Calculated properties

We ran r²SCAN on Sn-119 Mossbauer data on Ba2Cu3GaSn4 in P-4m2, No. 115 and found that its mean isomer shift against CaSnO3 or SnO2 is 2.01 mm/s. When Y4GeTe2Se in P2/m, No. 10 is calculated with r²SCAN+rVV10, the mean interband ε2 from 800 to 2500 nm is 7.5. We ran r²SCAN on NbFeAs in Pnma, No. 62 and found that its log moment slope with log volume is 1.53 and its hydrostatic bulk modulus is 161 GPa. When NaCr2AmO8 in I-4m2 is calculated with r²SCAN, the hole mass (in the ab plane) is 19 m_e and the hole mass (along c) is 7.7 m_e. When Ni4Ga3 in R-3, No. 148 is calculated with r²SCAN, the nearest neighbours (Ni–Ga) is 2.43 Å and the nearest neighbours (Ni–Ni) is 2.48 Å. When ZrGeTe3Se in Cmc21 is calculated with r²SCAN+rVV10, the mean electron effective mass is 0.48 electron masses. We ran r²SCAN on LaIrCuGa5 in Imm2, No. 44 and found that its elastic constant (C11) is 144 GPa, its elastic constant (C12) is 76.5 GPa, its elastic constant (C13) is 57.9 GPa, its elastic constant (C22) is 167 GPa, its elastic constant (C23) is 84.3 GPa and its elastic constant (C33) is 146 GPa. We ran r²SCAN on SrPdIn2 in Cmcm, No. 63 and found that its mean Bader basin volume (Sr) is 19.9 Å³, its mean Bader basin volume (Pd) is 24.7 Å³ and its mean Bader basin volume (In) is 27.1 Å³. When Sc4IrPd3 in P4/mmm, No. 123 is calculated with r²SCAN, the reflectance (450 nm) is 26 %, the reflectance (550 nm) is 43 %, the reflectance (633 nm) is 53 % and the reflectance (650 nm) is 56 %. When CsGdSeS in P63mc is calculated with r²SCAN+rVV10, the electrons per atom (filled shells, Cs 5p) is 6.0, the band centre from the valence band top (filled shells, Cs 5p) is -8.09 eV, the electrons per atom (filled shells, Gd 5d) is 1.8, the electrons per atom (filled shells, Gd 4f) is 7.1, the band centre from the valence band top (filled shells, Gd 4f) is -4.06 eV and the electrons per atom (filled shells, Se 4p) is 4.9. We ran r²SCAN+U shifted to the HSE06 gap on Ga2Cr4O9 in P-3c1, No. 165 and found that its refractive index at long wavelengths is 2.13, its electronic permittivity is 4.52, its refractive index at 589 nm is 2.18, its birefringence at long wavelengths is 0.001, its birefringence at 589 nm is 0.003 and its Abbe number is 31. When the 197Au Mössbauer spectrum of MnAgAuAl in F-43m is calculated with r²SCAN, the quadrupole splitting (Au) is 0.00 mm/s. When C-type AlP3O9 is calculated with HSE06, the calculated least direct gap is 8.01 eV and the calculated band gap with spin-orbit coupling is 7.99 eV. When Ba5Sr12Ca in Cmmm is calculated with r²SCAN, the mean Bader basin volume (Ba) is 54.1 Å³, the mean Bader basin volume (Sr) is 59.0 Å³ and the mean Bader basin volume (Ca) is 74.5 Å³. When InCrSe2 in R-3m, No. 166 is calculated with r²SCAN, the formation energy is -0.58 eV per atom. We ran r²SCAN + spin-orbit coupling on TlMnScS3 in Cmcm, No. 63 and found that its magnetic anisotropy constant is 0.062 MJ/m³ and its magnetic anisotropy energy is 0.053 meV per magnetic atom.